compound & space group & case & functional & result \\
\hline
MgCd$_{2}$Zn$_{2}$Te$_{5}$ & No. 44 & - & SevenNet-l3i5 (machine-learned potential) & formation energy -0.55 eV/atom \\
(1 0 0) HfWTe$_{8}$ surface & No. 89 & 13.0-Å-thick slab & PW91 & work function 4.76 eV \\